Calculated properties

When an O dangling bond (back-bonded to two Hf atoms) with added H near the amorphous HfO₂/monolayer WS₂ interface (1.4 Å into the amorphous HfO2 from interface 2) is calculated with r²SCAN+rVV10 (remark: one site in one model; a lower structure may be missing; not checked against measurements), the binding energy (positive if bound) relative to interstitial H 5.6 Å into the amorphous HfO2 (Fermi level at the VBM of monolayer WS2) is 0.80 eV, the binding energy (positive if bound) relative to interstitial H 5.6 Å into the amorphous HfO2 (Fermi level at mid-gap of monolayer WS2) is 0.80 eV and the binding energy (positive if bound) relative to interstitial H 5.6 Å into the amorphous HfO2 (Fermi level at the CBM of monolayer WS2) is 0.80 eV.